Computed values

We ran HSE06 on r2SCAN geometries on an O atom (bonded to 1 In and 2 Ga; 3.07 Å from the defect) at an O vacancy with one H 3.9 Å away (charge -1; as H on metal; the missing O was bonded to 1 In, 2 Ga and 1 Zn; the metals nearest to the vacant site are Zn at 1.5 Å, Ga at 1.8 Å, Ga at 2.1 Å, Zn at 2.6 Å and In at 3.6 Å) in amorphous indium gallium zinc oxide with an atomic ratio of In:Ga:Zn = 2:3:1 (remark: such values missed their lab check; a learned potential made the glass; metals trap two of the electrons, and in HSE06 such forms are almost never as stable as charge +1) and found that its ¹⁷O quadrupole coupling constant (C_Q) is 5.55 MHz.
We ran r2SCAN with HSE06 band edges + a polaron self-interaction correction on cadmium replacing zirconium (Cd<sub>Zr</sub>) in ordered Hf<sub>0.5</sub>Zr<sub>0.5</sub>O<sub>2</sub> (P-1, triclinic) (alloy with an ordered atomic arrangement) (remark: such peaks were too low in GaN) and found that its luminescence peak if a centre of charge -1 captures an electron radiatively is 3.10 eV.
When a Ga atom (bonded to 4 O; 3.70 Å from the defect) at interstitial H (charge -1; as a hydroxyl; nearest metals Ga at 2.5 Å, In at 2.7 Å, Ga at 2.8 Å, Ga at 3.0 Å and In at 3.1 Å) in non-crystalline In-Ga oxide of metal composition In:Ga = 1:2 is calculated with LAK on r2SCAN geometries (remark: such values missed their lab check; a learned potential made the glass; metals trap two of the electrons, and in HSE06 such forms are almost never as stable as charge +1; the sign means little, as η is near 1), the gallium-71 quadrupolar coupling C_Q is -24.0 MHz.
When an interstitial chlorine atom (Cl<sub>i</sub>) in Ti<sub>2</sub>AlN (P6<sub>3</sub>/mmc, hexagonal) (lowest-energy site, Cl coordinated by 2 Ti and 3 Al, relative to gas-phase Cl<sub>2</sub>) is calculated with RPBE on rescaled r2SCAN geometries (remark: not checked against measurements), the dissolution energy neglecting zero-point vibrations is 2.34 eV and the solution energy including r2SCAN zero-point energy is 2.38 eV.
When an In atom (neighbours O at 2.09, 2.13, 2.15, 2.28, 2.31 and 2.35 Å; nearest metal In at 3.16 Å; 2.55 Å from the defect) at interstitial H (charge +1; as a hydroxyl; nearest metals In at 2.6 Å, In at 2.6 Å, In at 2.6 Å, In at 2.7 Å and In at 2.8 Å) in In<sub>2</sub>O<sub>3</sub> with an amorphous structure is calculated with r2SCAN ΔSCF (remark: not checked against measurements; a learned potential made the glass; without the cell's charged background, about 0.2 eV higher per unit of positive charge), the In 3d core-level binding energy shift relative to the In average in the defect-free film is 0.60 eV.
When F at an interstitial site in amorphous In-Ga-Zn oxide (In:Ga:Zn = 3:1:2 at. ratio) (site where it relaxes to a fluoride ion in the -1 charge state, d(F–In) = 2.27, 2.28, 2.44 Å, E<sub>F</sub> = E<sub>C</sub>, μ_F = ½E(F<sub>2</sub>)) is calculated with HSE06 (relaxed in HSE06) (remark: a learned potential made the glass; not checked against measurements; one site in one model; includes a lasting rearrangement of the glass), the E^f (q = -1) is -2.86 eV.
We ran ωB97M-V//r2SCAN+rVV10 on the reaction Zr(PMe3)2* + 4 F* → Zr vacancy + ZrF4(PMe3)2(g) at a top Zr atom (originally bonded to 6 F) on amorphous ZrF<sub>4</sub> model (periodic surface cell, 1.39 nm² in area) (remark: not checked against measurements; a state may be metastable; one site of one small amorphous model) and found that its energy to desorb the etch product is 3.79 eV.
When BHOC(CH<sub>3</sub>)(CHC(CH<sub>3</sub>)(O))(ads) on Rh(100) is calculated with rev-vdW-DF2 (remark: a bond is so stretched that an adsorbate may be little more than its pieces; some starts fell apart, so it may be short-lived), the net atoms-in-molecules (AIM) charge of the adsorbate is -0.42 e, the ΔΦ upon adsorption (1 adsorbate per 1.16 nm²) is -0.57 eV and the maximum harmonic vibrational wavenumber of the adsorbate is 3035 1/cm.
We ran ωB97M-V//ωB97X-D3(BJ) on the gas-phase ligand exchange Sc(Me-amd)Cp2 + Si2H6 → ScHCp2 + CH3NC(CH3)N(CH3)SiH2SiH3 (Me-amd: N,N'-dimethylacetamidinate) and found that its Eckart transmission coefficient for the highest-energy transition state at 100 °C is 1, its Eckart transmission coefficient for the highest-energy transition state at 200 °C is 1, its Eckart transmission coefficient for the highest-energy transition state at 300 °C is 1 and its Eckart transmission coefficient for the highest-energy transition state at 400 °C is 1.
We ran HSE06 on r2SCAN geometries on an O atom (bonded to 2 In and 2 Zn; 2.94 Å from the defect) at an O vacancy holding two H (charge 0; as two H on metals; the missing O was bonded to 2 In and 2 Zn; nearest metals Zn at 1.8 Å, In at 2.2 Å, In at 2.4 Å, Zn at 2.6 Å and Ga at 3.3 Å) in amorphous indium gallium zinc oxide with an atomic ratio of In:Ga:Zn = 1:1:2 (remark: such values missed their lab check; a learned potential made the glass) and found that its ¹⁷O quadrupole coupling constant (C_Q) is 2.96 MHz.
We ran r2SCAN+rVV10 on a C atom (bonded to O and 2 C) of intact adsorbed hexafluoroacetylacetone (enol) on HfO<sub>2</sub>(001) (monoclinic, fluorinated, bridging F: 7.6 nm⁻²) (areal coverage of 0.95 per square nanometer) (remark: one of several forms of this termination; the surface is metastable, as it has a lower form; at best metastable, as a reacted form is lower) and found that its interatomic distance between bonded C and O atoms is 1.32 angstrom, its d<sub>min</sub>(C–C) is 1.34 angstrom, its maximum bond distance r<sub>max</sub>(C–C) is 1.52 angstrom and its height above the topmost non-hydrogen atom of the adsorbate-free surface is 1.7 angstrom.
We ran DD-PBE0 on HSE06 geometries on the calcium-indium pair (Ca<sub>Ga</sub>–In<sub>Ga</sub>) in monoclinic gallium sesquioxide (charge 0, spin 1/2, on the Ga site with 6 O at a mean 2.00 Å and the Ga site with 6 O at a mean 2.00 Å, about C1 symmetry, nucleus: Ga with 6 O at 1.93 to 2.06 Å, 2.06 Å from the atom with the most spin) and found that its ⁶⁹Ga nuclear quadrupole coupling eQV_zz/h is 16.6 MHz and its spin-up minus spin-down electron count in the atom's Voronoi cell is -0.005 electrons.